Computed values

Crystal	System	Method	Remark	Result
amorphous indium-zinc oxide (1:2 In:Zn)	Zn atom (bonded to 4 O; 3.10 Å from the defect) at interstitial H (charge -1; as a hydroxyl; nearest metals Zn at 2.5 Å, In at 2.8 Å, Zn at 2.9 Å, Zn at 3.1 Å and In at 3.1 Å)	LAK on r²SCAN geometries	such values missed their lab check; a learned potential made the glass; it may ionize in a larger cell; metals trap two of the electrons, and in HSE06 such forms are almost never as stable as charge +1	⁶⁷Zn NQCC (C_Q) -16.3 MHz
amorphous indium-zinc oxide (1:5 In:Zn)	Zn atom (bonded to 4 O; 3.09 Å from the defect) at an O vacancy holding one H (charge +1; as H on metal; the missing O was bonded to 4 Zn; nearest metals Zn at 1.9 Å, Zn at 2.0 Å, Zn at 2.1 Å, Zn at 3.1 Å and Zn at 3.1 Å)	r²SCAN	such values missed their lab check; a learned potential made the glass	⁶⁷Zn NQCC (C_Q) 31.4 MHz; η (EFG) 0.34
amorphous gallium-zinc oxide (1:5 Ga:Zn)	Zn atom (bonded to 4 O; 3.77 Å from the defect) at an O vacancy holding two H (charge +2; as one H on metal and a hydroxyl; the missing O was bonded to 4 Zn; nearest metals Zn at 1.9 Å, Zn at 1.9 Å, Zn at 2.3 Å, Zn at 2.9 Å and Zn at 3.1 Å)	r²SCAN	such values missed their lab check; a learned potential made the glass; the sign means little, as η is near 1	⁶⁷Zn NQCC (C_Q) 18.2 MHz; η (EFG) 0.94